DFT results

(010)-oriented MnSbS2Cl surface (Pnma), film 3.8 angstroms in thickness | r2SCAN+rVV10 (remark: not the ground state) | total magnetic moment per atom 1.00 μ_B/atom